First-principles data

When U$_{2}$TlRb$_{3}$Te$_{6}$ (space group C2/m, monoclinic) is calculated with r2SCAN+rVV10 shifted to the HSE06 gap, the refractive index at 30° from [001] at a wavelength of 589 nm is 2.60, the n(589 nm) at 13° from the b axis is 3.03 and the refractive index at 589 nm for light polarized at 46° to a is 3.12.
When HgCaCl$_{2}$ (space group R-3m, rhombohedral) is calculated with r2SCAN+rVV10 shifted to the HSE06 gap, the real part of the refractive index at 589 nm with the electric field perpendicular to c is 2.03 and the n$_{c}$(589 nm) is 1.89.
When Ti$_{2}$RhNa$_{3}$S$_{6}$ (space group C2/m, monoclinic) is calculated with r2SCAN shifted to the HSE06 gap, the b-axis refractive index at 589 nm is 0.88, the n$_{c}$(589 nm) is 2.01 and the RI (589 nm, ⊥ bc plane) is 2.49.
When NaLi2PbF8 (space group P2/m) is calculated with r2SCAN shifted to the HSE06 gap, the refractive index at 15° from [001] at a wavelength of 589 nm is 1.49, the b-axis refractive index at 589 nm is 1.49 and the refractive index at 589 nm for light polarized at 18° to a is 1.72.
We ran r2SCAN shifted to the HSE06 gap on V$_{4}$Zn$_{4}$Cs$_{2}$O$_{15}$ (space group C2/c, monoclinic) and found that its refractive index n for 589 nm light polarised almost normal to the a–b plane is 1.85, its b-axis refractive index at 589 nm is 1.86 and its refractive index at 589 nm for light polarized at 8° to a is 1.87.
We ran r2SCAN+U shifted to the HSE06 gap on V$_{4}$BaO$_{9}$ (space group P2/c, monoclinic) and found that its refractive index at 43° from [001] at a wavelength of 589 nm is 2.15, its b-axis refractive index at 589 nm is 2.45 and its refractive index at 589 nm for light polarized at 21° to a is 2.46.
We ran r2SCAN shifted to the HSE06 gap on monoclinic Pr4CuO7 (space group C2/m) and found that its refractive index at 64° from [001] at a wavelength of 589 nm is 1.99, its refractive index at 589 nm for light polarized at 21° to a is 2.08 and its b-axis refractive index at 589 nm is 2.52.
We ran r2SCAN+rVV10 shifted to the HSE06 gap on AuTl$_{2}$Br$_{4}$ (space group P4/mmm, tetragonal) and found that its real part of the refractive index at 589 nm with the electric field perpendicular to c is 1.68 and its n$_{c}$(589 nm) is 2.07.